Computed values

Within PBEsol, tetragonal IrCu3Al8 in P422, no. 89 is found to have a crystal density of 5.601 g/cm3, a mean NN distance of 2.522 Å, a cell length a of 6.012 Å, a lattice constant c of 4.911 Å, an avg. distance from Cu to its 10 NNs of 2.546 Å and an avg. distance from Ir to its 10 NNs of 2.548 Å. Within r²SCAN, In2Ga2PSbN2 in Pm is found to have a crystal density of 5.926 g/cm3, a mean NN distance of 2.188 Å, a cell length a of 5.296 Å, a lattice constant b of 3.763 Å, a lattice constant c of 7.731 Å and a β angle of the conventional unit cell of 90.53 degrees. tetragonal W3Ta2V in P4/mmm, no. 123 was studied in r²SCAN, where its crystal density equals 16.63 g/cm3, its mean NN distance equals 2.735 Å, its cell length a equals 3.179 Å, its lattice constant c equals 9.524 Å and its mean distance between the vanadium site and the 8 closest atoms equals 2.698 Å. trigonal SnGe4Pb in P3m1, no. 156 was studied in r²SCAN, where its crystal density equals 6.133 g/cm3, its mean NN distance equals 2.572 Å, its cell length a equals 4.278 Å, its lattice constant c equals 10.53 Å and its mean distance between the lead site and the 4 closest atoms equals 2.686 Å. tetragonal IrRh2Sb in I4/mmm, no. 139 was studied in r²SCAN, where its crystal density equals 14.11 g/cm3, its mean NN distance equals 2.771 Å, its cell length a equals 3.985 Å, its lattice constant c equals 7.701 Å and its mean distance between the iridium site and the 12 closest atoms equals 2.787 Å. Within r²SCAN, tetragonal PtCu3 in I4/mmm, no. 139 is found to have a crystal density of 12.79 g/cm3, a mean NN distance of 2.592 Å, a cell length a of 3.731 Å, a lattice constant c of 7.197 Å and a mean distance between the platinum site and the 12 closest atoms of 2.607 Å. RbBr2 in C2/m was studied in r²SCAN, where its crystal density equals 3.344 g/cm3, its mean NN distance equals 2.951 Å, its cell length a equals 6.643 Å, its lattice constant b equals 6.643 Å, its lattice constant c equals 11.52 Å and its β angle of the conventional unit cell equals 106.5 degrees. tetragonal ordered K0.5Rb0.5AlSi in P4mm, no. 99 was studied in r²SCAN, where its crystal density equals 2.482 g/cm3, its mean NN distance equals 2.846 Å, its cell length a equals 4.261 Å, its lattice constant c equals 8.649 Å and its mean distance between the rubidium site and the 8 closest atoms equals 3.590 Å. Within r²SCAN, tetragonal AuNi5 in P4/mmm, no. 123 is found to have a crystal density of 11.51 g/cm3, a mean NN distance of 2.460 Å, a cell length a of 2.611 Å, a lattice constant c of 10.38 Å and a mean distance between the gold site and the 12 closest atoms of 2.687 Å. Within r²SCAN, orthorhombic Ru3CuNi2Pt2 in Fmmm, no. 69 is found to have a crystal density of 13.89 g/cm3, a mean NN distance of 2.599 Å, a cell length a of 7.304 Å, a lattice constant b of 7.397 Å, a lattice constant c of 7.742 Å and an avg. distance from Cu to its 12 NNs of 2.645 Å. Within r²SCAN, rhombohedral ZnCuIrSr in R3m, no. 160 is found to have a crystal density of 8.000 g/cm3, a mean NN distance of 2.609 Å, a cell length a of 4.315 Å, a lattice constant c of 15.78 Å and a mean distance between the iridium site and the 6 closest atoms of 2.537 Å. Sc2CH2 in P-3m1 was studied in r2SCAN+D3(BJ), where its crystal density equals 3.252 g/cm3, its mean NN distance equals 2.143 Å, its cell length a equals 3.349 Å, its lattice constant c equals 5.464 Å and its mean distance between the hydrogen site and the 3 closest atoms equals 2.122 Å. Experimentally, ZnTe (zincblende, F-43m) has a density of 5.72 g/cm³ (300 K). ZnTe in R3m was studied in PBEsol, where its crystal density equals 5.743 g/cm3, its mean NN distance equals 2.625 Å, its cell length a equals 4.286 Å, its lattice constant c equals 63.14 Å and its mean distance between the tellurium site and the 4 closest atoms equals 2.627 Å. Within r²SCAN, trigonal Ag2LaSrSb2 in P-3m1, no. 164 is found to have a crystal density of 6.793 g/cm3, a mean NN distance of 2.966 Å, a cell length a of 4.733 Å, a lattice constant c of 8.643 Å and a mean distance between the silver site and the 3 closest atoms of 2.742 Å. Nb3In in P4/mmm was studied in r²SCAN, where its crystal density equals 8.665 g/cm3, its mean NN distance equals 2.873 Å, its cell length a equals 3.436 Å, its lattice constant c equals 6.390 Å and its average distance from the Nb site to the atoms in its nearest-neighbour shell equals 2.976 Å. hexagonal Al3Ba2Si in P-6m2, no. 187 was studied in r²SCAN, where its crystal density equals 3.571 g/cm3, its mean NN distance equals 2.929 Å, its cell length a equals 4.442 Å, its lattice constant c equals 10.44 Å and its mean distance between the aluminum site and the 3 closest atoms equals 2.564 Å. rhombohedral ordered Mg0.25Cd0.5Zn0.25S in R3m, no. 160 was studied in HSE06, where its crystal density equals 3.933 g/cm3, its mean NN distance equals 2.447 Å, its cell length a equals 4.038 Å, its lattice constant c equals 39.73 Å and its mean distance between the sulfur site and the 4 closest atoms equals 2.478 Å. monoclinic MoZr2HfN4 in P2/m, no. 10 was studied in r²SCAN, where its crystal density equals 9.295 g/cm3, its mean NN distance equals 2.236 Å, its cell length a equals 5.504 Å, its lattice constant b equals 3.201 Å, its lattice constant c equals 5.527 Å and its β angle of the conventional unit cell equals 109.8 degrees. tetragonal AgSrSi3 in I4mm, no. 107 was studied in r²SCAN, where its crystal density equals 4.718 g/cm3, its mean NN distance equals 2.686 Å, its cell length a equals 4.375 Å, its lattice constant c equals 10.29 Å and its average distance from the Si site to the atoms in its nearest-neighbour shell equals 2.535 Å. Within r²SCAN, orthorhombic Ti5Zr in Cmmm, no. 65 is found to have a crystal density of 5.019 g/cm3, a mean NN distance of 2.774 Å, a cell length a of 4.842 Å, a lattice constant b of 9.297 Å, a lattice constant c of 4.859 Å and an average distance from the Ti site to the atoms in its nearest-neighbour shell of 3.010 Å. Within r²SCAN, LiZn2GaPb in I-4m2 is found to have a crystal density of 6.485 g/cm3, a mean NN distance of 2.702 Å, a cell length a of 4.172 Å, a lattice constant c of 12.20 Å and a mean distance between the lead site and the 8 closest atoms of 2.875 Å. Within r²SCAN, ScHfO in P4/nmm is found to have a crystal density of 8.906 g/cm3, a mean NN distance of 2.292 Å and a cell length a of 3.135 Å. cubic Zn8PdNi3 in Pm-3m, no. 221 was studied in r²SCAN, where its crystal density equals 7.342 g/cm3, its mean NN distance equals 2.437 Å, its cell length a equals 5.669 Å and its mean distance between the zinc site and the 10 closest atoms equals 2.683 Å. Within r²SCAN, tetragonal ordered AgIn0.5Ga0.5Se2 in I-42m, no. 121 is found to have a crystal density of 5.634 g/cm3, a mean NN distance of 2.509 Å, a cell length a of 5.789 Å, a lattice constant c of 12.60 Å and a mean distance between the silver site and the 4 closest atoms of 2.643 Å.